Calculations on rhombohedral Ca2 Rh3 Si1 (R-3m, No. 166) with DFT (r2SCAN) yield a net magnetization of 0.00 Bohr magnetons per atom.
Calculations on orthorhombic I1 In1 (Cmcm, No. 63) with mBJ yield a calculated offset of the smallest direct gap above Eg from the modified Becke–Johnson (mBJ) potential of 0.22 eV.
Calculations on TiP-type ZrAs (P63/mmc, No. 194) with r²SCAN, with a core hole yield an average Zr 3d5/2 core-electron binding energy (CEBE) in the core-hole approach of 179.75 eV and a ΔEB of Zr 3d5/2 (max − min over sites) of 0.00 eV.
With r²SCAN+rVV10, we obtain for Cs2Rb2PtH4 (I4/mmm) a highest Γ-point phonon frequency without LO–TO splitting of 1949 1/cm, a wavenumber of the most intense infrared absorption band of 365 1/cm, an IR intensity ratio I_max/ΣI of 45 %, an integrated molar absorption coefficient of the strongest IR line of 3953 km/mol per formula unit and a summed intensity of all IR-active modes per unit volume of 36.99 km/mol per Å³.
Calculations on hexagonal B2 Sc3 Y1 (P6/mmm, No. 191) with DFT (PBEsol) yield a V/N of 18.4 Å³/atom.
With DFT (r2SCAN), we obtain for orthorhombic Ba2 Ga1 Ni1 (Cmcm, No. 63) a calculated density of 4.42 g/cc, a cohesive energy (E_coh) of 3.12 eV per atom and a N(EF) of 0.793 per eV per atom.
With DFT (r2SCAN), we obtain for trigonal Ag1 Br2 Cl1 Li2 (P-3m1, No. 164) a V/N of 20.8 Å³/atom.
Calculations on monoclinic Ag1 Ge2 Se4 Tm1 (Cm, No. 8) with a switching path (energies and Berry phases in r²SCAN+rVV10) yield a theoretical polarization switching field of 6.1 MV/cm.